DFT results

LaNi2As2 (P4/nmm), (112) surface, ending in NiAs over La2Ni2As2; DFT-r2SCAN; surface energy σ 0.99 J m-2
orthorhombic MgCa4S5 (Immm), (105) slab, outermost layer MgCa4S5, subsurface MgCa4S5; DFT-r2SCAN; surface energy σ 0.50 J m-2
CrB-type strontium monosilicide, (010) slab, outermost layer Sr, subsurface Si; DFT-r2SCAN; surface energy σ 0.45 J m-2
MoFe2 Laves phase (P63/mmc), (10-10) surface, ending in Mo2Fe over 2 Fe; DFT-r2SCAN; surface energy σ 2.67 J m-2